r2SCAN gives MgPb2S3SnTe (P-1, #2) a volume of 26 Å³/atom. SevenNet-l3i5 (machine-learned potential) gives Mg2LaPt (Cmcm) a volume of 24 Å³/atom. PBEsol predicts that Mg3Hf3Zr (P63/m) has a volume of 22 Å³/atom. PET-OMAD-S (machine-learned potential) gives AuPd2Zn6 (P-62m, #189) a volume of 14 Å³/atom.